formula; symmetry; method; result
C16H17NO4S2; P-1, no. 2; r2SCAN+rVV10; "principal EFG component Vzz at the N site -7.81 ×10²¹ V/m²; nitrogen electric field gradient (EFG) asymmetry parameter 0.14; absolute value of the nuclear quadrupole coupling constant of nitrogen 3.86 MHz; highest pure quadrupole resonance frequency of nitrogen 3.03 MHz"
CaNiPtSi2; I-4m2, no. 119; DFT (r2SCAN); "principal EFG component Vzz at the Ca site -0.72 ×10²¹ V/m²; calcium electric field gradient (EFG) asymmetry parameter 0.00; absolute value of the nuclear quadrupole coupling constant of calcium 0.710 MHz; highest pure quadrupole resonance frequency of calcium 0.152 MHz; principal EFG component Vzz at the Ni site 0.48 ×10²¹ V/m²; nickel electric field gradient (EFG) asymmetry parameter 0.00"
CuLaNiY; Amm2, no. 38; DFT (r2SCAN); "principal EFG component Vzz at the Ni site 4.36 ×10²¹ V/m²; nickel electric field gradient (EFG) asymmetry parameter 0.06; absolute value of the nuclear quadrupole coupling constant of nickel 17.1 MHz; highest pure quadrupole resonance frequency of nickel 8.55 MHz; principal EFG component Vzz at the Cu site -5.48 ×10²¹ V/m²; copper electric field gradient (EFG) asymmetry parameter 0.13"
Ag3La4Zn2; P-3m1, no. 164; DFT (r2SCAN); "principal EFG component Vzz at the Zn site -0.29 ×10²¹ V/m²; zinc electric field gradient (EFG) asymmetry parameter 0.00; absolute value of the nuclear quadrupole coupling constant of zinc 0.847 MHz; highest pure quadrupole resonance frequency of zinc 0.254 MHz"
C5H3ClCuN2O2; Pbcm, no. 57; r2SCAN+rVV10; "principal EFG component Vzz at the Cu site -14.5 ×10²¹ V/m²; copper electric field gradient (EFG) asymmetry parameter 0.78; absolute value of the nuclear quadrupole coupling constant of copper 77.0 MHz; highest pure quadrupole resonance frequency of copper 42.2 MHz; principal EFG component Vzz at the O site -9.98 ×10²¹ V/m²; oxygen electric field gradient (EFG) asymmetry parameter 0.83"
La2Co2PdP4; P-4m2; DFT (r2SCAN); "principal EFG component Vzz at the La site 2.27 ×10²¹ V/m²; lanthanum electric field gradient (EFG) asymmetry parameter 0.88; absolute value of the nuclear quadrupole coupling constant of lanthanum 11.3 MHz; highest pure quadrupole resonance frequency of lanthanum 2.22 MHz"
MgPtAuIn; P4mm; DFT (r2SCAN); "principal EFG component Vzz at the Mg site 0.49 ×10²¹ V/m²; magnesium electric field gradient (EFG) asymmetry parameter 0.00; absolute value of the nuclear quadrupole coupling constant of magnesium 2.38 MHz; highest pure quadrupole resonance frequency of magnesium 0.714 MHz; principal EFG component Vzz at the In site -3.23 ×10²¹ V/m²; indium electric field gradient (EFG) asymmetry parameter 0.00"
Pd4SnSr2Zn3; P-4m2, no. 115; DFT (r2SCAN); "principal EFG component Vzz at the Sr site 1.09 ×10²¹ V/m²; strontium electric field gradient (EFG) asymmetry parameter 0.96; absolute value of the nuclear quadrupole coupling constant of strontium 8.01 MHz; highest pure quadrupole resonance frequency of strontium 1.23 MHz; principal EFG component Vzz at the Sn site -7.41 ×10²¹ V/m²; tin electric field gradient (EFG) asymmetry parameter 0.00"
Ba2BiPdO6; C2/m; DFT (r2SCAN); "principal EFG component Vzz at the Ba site -10.5 ×10²¹ V/m²; barium electric field gradient (EFG) asymmetry parameter 0.98; absolute value of the nuclear quadrupole coupling constant of barium 59.7 MHz; highest pure quadrupole resonance frequency of barium 34.3 MHz; principal EFG component Vzz at the Bi site -40.4 ×10²¹ V/m²; bismuth electric field gradient (EFG) asymmetry parameter 0.01"
MoPd6Pt2; C2/m, no. 12; DFT (r2SCAN); "principal EFG component Vzz at the Mo site 2.69 ×10²¹ V/m²; molybdenum electric field gradient (EFG) asymmetry parameter 0.74; absolute value of the nuclear quadrupole coupling constant of molybdenum 1.43 MHz; highest pure quadrupole resonance frequency of molybdenum 0.396 MHz"
MnSi2VY; I-4m2, no. 119; DFT (r2SCAN); "principal EFG component Vzz at the Mn site 2.90 ×10²¹ V/m²; manganese electric field gradient (EFG) asymmetry parameter 0.00; absolute value of the nuclear quadrupole coupling constant of manganese 23.2 MHz; highest pure quadrupole resonance frequency of manganese 6.95 MHz; principal EFG component Vzz at the Si site -2.09 ×10²¹ V/m²; silicon electric field gradient (EFG) asymmetry parameter 0.99"
La2CoNiC; P4/mmm; DFT (r2SCAN); "principal EFG component Vzz at the La site -32.7 ×10²¹ V/m²; lanthanum electric field gradient (EFG) asymmetry parameter 0.15; absolute value of the nuclear quadrupole coupling constant of lanthanum 163 MHz; highest pure quadrupole resonance frequency of lanthanum 34.8 MHz; principal EFG component Vzz at the Co site -9.58 ×10²¹ V/m²; cobalt electric field gradient (EFG) asymmetry parameter 0.00"